Simulation summary

| formula | system | theory | remark | nearest-neighbour distance from Sb [Å] |
|---|---|---|---|---|
| antimony interstitial in amorphous AlN | charge state +1, ground-state site in each structural model, averaged over models | DFT (r2SCAN) | this method missed its lab check; a learned potential made the glass | 2.12 |
| an extra Sb atom in amorphous SiBCN with 8% H | charge +4, mean over cells' lowest sites | DFT (r2SCAN) | this method missed its lab check; the glass is a bond-switching model; the guest binds to a flaw of the glass in some cells | 2.13 |
| additional Sb atom in phosphosilicate glass (PSG) containing one P atom for every eight Si atoms | charge state +1, ground-state site in each structural model, averaged over models | DFT (r2SCAN) | this method missed its lab check; the glass is a bond-switching model | 2.05 |